DFT results

With DFT-PBEsol, we obtain for Mg4Pt3AuGa2 [C2] (under biaxial strain of +1% in the (001) plane) a lowest zone-center optical phonon frequency (negative if imaginary) of 49.11 cm⁻¹.
Calculations on InAl5As3Sb3 [P3m1] with DFT-PBEsol yield a lowest zone-center optical phonon frequency (negative if imaginary) of 31.98 cm⁻¹.